Calculated properties

compound & symmetry & functional & calculated electronic band gap [eV] \\
\hline
ordered AlP0.5As0.5 & P3m1, #156 & GW (G0W0 from PBE) & 2.4 \\